{"formula": "Ir(111), with a quarter layer of O in fcc hollows (2×2)", "case": "surface Ir atom (bonded to 9 Ir, and to F of the adsorbate; 1.2 Å below the adsorbate-free surface's top heavy atom; one of 2 alike) beside reacted F2 (split into 2 × F (on Ir)), coverage 0.98 per nm²", "xc": "r2SCAN ΔSCF on r2SCAN+rVV10 geometries", "remark": "its lab check passed, but had no case like this; other products may be lower", "Ir 4f7/2 core-level binding energy relative to EF (calibrated against one experimental peak) [eV]": 60.82, "Ir 4f7/2 core-level shift with respect to the substrate line [eV]": 0.01, "initial-state contribution to the substrate-referenced iridium 4f7/2 binding-energy shift [eV]": 0.01, "Ir 4f7/2 XPS shift due to final-state effects, measured from the substrate's own peak [eV]": 0.00}